Computed values

Q: What does DFT-r2SCAN give for an O atom (bonded to 2 In and 1 Ga; 3.23 Å from the defect) at an O vacancy (charge 0; the missing O was bonded to 1 In and 2 Zn; nearest metals Zn at 1.6 Å, In at 1.8 Å, Zn at 2.1 Å, Zn at 3.8 Å and In at 4.0 Å) in reduced-density amorphous InGaZnO$_4$ (ρ = 5.24 g cm⁻³) (remark: not checked against measurements; a learned potential made the glass; with the core hole its sign may differ)?
A: The initial-state O 1s binding-energy shift (relative to its element's mean in the defect-free film) is 0.21 eV and the initial-state O 1s binding-energy shift (relative to the same atom without the defect) is 0.35 eV.

Q: What does DD-PBE0 on HSE06 geometries give for a F–B defect pair (F$_\text{i}$–B$_\text{Si}$) in quartz (silica) [P3$_2$21] (charge -1, spin 1/2, about C1 symmetry)?
A: The net spin on all the B atoms is 0.00 electrons, the net spin on all the F atoms is 0.00 electrons, the net spin on all the O atoms is 1.03 electrons and the net spin on all the Si atoms is -0.03 electrons.

Q: What does r2SCAN molecular dynamics give for the recoil ejection of Br from the surface of initially bare monoclinic HfO2(-111), then modified (O replaced by 2 Br: 3.1 per nm²) (kick along the outward normal to the Br atom, which has 1 Br-Hf bond to the surface and is outermost, 1.31 nm² cell at 0 K, one trajectory after a recoil of 4.961 eV) (remark: the fragment may still share charge with the slab where its flight was stopped)?
A: The greatest force pulling the Br back is 1.81 eV/Å, the rise of the Br at the greatest force is 0.54 Å, the angle of its flight from the normal (as the Br comes clear) is 3 degrees, the kinetic energy of its lateral motion (as the Br comes clear) is 0.00 eV, the kinetic energy of the slab (as the Br comes clear) is 0.19 eV and the largest displacement in the slab (as the Br comes clear) is 0.16 Å.